CH3O-covered Al-terminated Ni2Al3(10-11), 1.21 nm² of surface per periodic cell
functional: r2SCAN+rVV10//rev-vdW-DF2
remark: not checked against measurements; the surface itself rearranges; may be far too high, as forms that rebuild the surface were set aside
E_f/adsorbate (mean) at 11.6 per nm², gas references CH4, H2O and H2: -0.06 eV

adlayer of hfac on Al/Cu-terminated η2-CuAl(001) (axes b < c < a), 1.48 nm² cell, hfac: hexafluoroacetylacetonate
functional: optB88-vdW//rev-vdW-DF2
remark: not checked against measurements
adlayer formation energy per adsorbate at 2.7 nm⁻², from H2O(g), CH4(g), HF(g) and H2(g): 6.65 eV